[DFT-r2SCAN] BaDyFe4O7 (P21): θ_CW without 4f moments = -361 K
[r2SCAN+U] TbCu(SO4)(OH)3 (Pnma, orthorhombic): θ_CW without 4f moments = 12 K